formula; system; method; remark; result
AbA/CaC/AcA polytype of 3-layer WSe2; anion positions in capital letters, lowest atomic plane first; optB86b-vdW; not checked against measurements; "valence band maximum with respect to the top-surface vacuum level -5.091 eV; conduction band minimum relative to the top vacuum level -3.913 eV"
stack of α-In2Se3 (fourfold side down), α-In2Se3 (fourfold side down) and α-In2Se3 (fourfold side up) (bottom to top) in AbBcA BcCaB CbAaC stacking; anion positions in capital letters, lowest atomic plane first; DFT (LDA); "not checked against measurements; rough, as the gap is nearly or fully closed"; "valence band maximum with respect to the top-surface vacuum level -5.068 eV; conduction band minimum relative to the top vacuum level -5.170 eV"
a 3-layer stack of MoS2 in AbA CaC AcA stacking; sites lettered from the bottom, anions in capitals; r2SCAN+rVV10; not checked against measurements; "zone-center VBM energy with the top-side vacuum level set to zero -5.582 eV; layer-projected weight of the valence band maximum (VBM) on layer 1 from the bottom 27 %; layer-projected weight of the valence band maximum (VBM) on layer 2 from the bottom 56 %; layer-projected weight of the valence band maximum (VBM) on layer 3 from the bottom 17 %; conduction band minimum at K relative to the top vacuum level -4.386 eV; projected weight of the lowest-energy conduction band state on layer 1 from the bottom 0.00 %"
5-layer stack of WS2 in AbA CaC AbA BaB AbA stacking; anion positions in capital letters, lowest atomic plane first; r2SCAN+rVV10; not checked against measurements; "zone-center VBM energy with the top-side vacuum level set to zero -5.340 eV; layer-projected weight of the valence band maximum (VBM) on layer 1 from the bottom 5 %; layer-projected weight of the valence band maximum (VBM) on layer 2 from the bottom 22 %; layer-projected weight of the valence band maximum (VBM) on layer 3 from the bottom 38 %; layer-projected weight of the valence band maximum (VBM) on layer 4 from the bottom 28 %; layer-projected weight of the valence band maximum (VBM) on layer 5 from the bottom 6 %"
an antiparallel bilayer of SnSe2 in AbC AcB stacking; sites lettered from the bottom, anions in capitals; rev-vdW-DF2; not checked against measurements; "valence band maximum with respect to the top-surface vacuum level -6.072 eV; conduction band minimum relative to the top vacuum level -5.540 eV"
a bilayer of α-In2Se3-type In2S3 (fourfold side up) on α-In2Se3-type In2S3 (fourfold side down) in AbBcA BcAaB stacking; sites lettered from the bottom, anions in capitals; r2SCAN+rVV10; not checked against measurements; "highest valence-band energy minus the top-side vacuum energy, at 0.39 of the way from the Γ point to the K point -5.660 eV; layer-projected weight of the valence band maximum (VBM) on layer 1 from the bottom 50 %; layer-projected weight of the valence band maximum (VBM) on layer 2 from the bottom 50 %; E_CBM(Γ) − E_vac (top side) -4.238 eV; projected weight of the lowest-energy conduction band state on layer 1 from the bottom 50 %; projected weight of the lowest-energy conduction band state on layer 2 from the bottom 50 %"
a 5-layer stack of BN in Ab Bc Ca Ac Cb stacking; sites lettered from the bottom, anions in capitals; DFT (LDA); not checked against measurements; "valence band maximum with respect to the top-surface vacuum level -5.687 eV; conduction band minimum relative to the top vacuum level -1.861 eV"
an SnS-type monolayer of GeSe; at +4% strain along the armchair axis with the other axis held, relaxed from a polar start; DFT (LDA); not checked against measurements; "valence band maximum with respect to the top-surface vacuum level -4.637 eV; conduction band minimum relative to the top vacuum level -3.701 eV"
antiparallel bilayer of CdI2-type ZnCl2 on H-MoTe2 in AbA CbA stacking; anion positions in capital letters, lowest plane first, strained to remove the lattice mismatch; optB86b-vdW; not checked against measurements; "valence band maximum with respect to the top-surface vacuum level -4.912 eV; conduction band minimum relative to the top vacuum level -3.779 eV"
untwisted (0°) bilayer of SnS2 atop HfS2 with the bottom-to-top stacking sequence AbC BcA; anion positions in capital letters, lowest plane first, strained to remove the lattice mismatch; r2SCAN+rVV10; not checked against measurements; "zone-center VBM energy with the top-side vacuum level set to zero -6.795 eV; layer-projected weight of the valence band maximum (VBM) on layer 1 from the bottom 99 %; layer-projected weight of the valence band maximum (VBM) on layer 2 from the bottom 1 %; conduction band minimum at M relative to the top vacuum level -5.263 eV; projected weight of the lowest-energy conduction band state on layer 1 from the bottom 48 %; projected weight of the lowest-energy conduction band state on layer 2 from the bottom 52 %"
a 6-layer stack of MoSe2 in AbA BcB AbA BcB AbA BcB stacking; sites lettered from the bottom, anions in capitals; HSE06 on r2SCAN+rVV10 geometries; not checked against measurements; "zone-center VBM energy with the top-side vacuum level set to zero -5.435 eV; layer-projected weight of the valence band maximum (VBM) on layer 1 from the bottom 3 %; layer-projected weight of the valence band maximum (VBM) on layer 2 from the bottom 18 %; layer-projected weight of the valence band maximum (VBM) on layer 3 from the bottom 29 %; layer-projected weight of the valence band maximum (VBM) on layer 4 from the bottom 31 %; layer-projected weight of the valence band maximum (VBM) on layer 5 from the bottom 16 %"
a stack of MoS2, MoS2 and WS2 (bottom to top) in AbA CaC AbA stacking; sites lettered from the bottom, anions in capitals, strained to a common lattice; rev-vdW-DF2; not checked against measurements; "valence band maximum with respect to the top-surface vacuum level -5.559 eV; conduction band minimum relative to the top vacuum level -4.475 eV"